First-principles data

* NiSi (nickel monosilicide) in #62, randomly distributed C interstitials, concentration of 12.0 per 100 lattice sites, starting from the MLIP-selected site: r²SCAN on PBEsol geometries (remark: the interstitials may not be on their most stable site; the lattice partly rebuilt itself on relaxing; a cell changed shape, which a film might not allow) electronic density of states at the Fermi energy, N(E_F) 0.30 states/(eV atom)
* NiAl (nickel monoaluminide) in #221, free-standing [111] nanowire (d = 1.07 nm), Al19Ni19 per period, 38 atoms in total: r²SCAN electronic density of states at the Fermi energy, N(E_F) 0.366 states/(eV atom)